First-principles data

formula & space group & case & functional & result \\
\hline
OsSbTe & P2₁/c & - & HSE06 & volume 22.0 Å³ per atom \\
AlInB₂Sb₃As & Cm & - & r²SCAN+rVV10 & density of states within about 0.4 eV of the Fermi level 0.129 states/eV per atom; energy of mixing from In2B2Sb3As and Al2B2Sb3As in the P3m1 structure 2.901 meV/atom \\
Pt₅NiCu₆ & Immm & neutral v_Pt center (site 3 of 3), 36-atom cell & r2SCAN & mean outward shift of the defect site's first shell of neighbours -0.048 Å; largest shift of a host atom 0.108 Å \\
FePtPdNi & I4̄m2 & (1 0 0) surface plane, 5.7 Å film & BEEF-vdW & density of states within about 0.2 eV of the Fermi level 1.077 states/eV per atom; largest spin moment on one atom 3.219 μB \\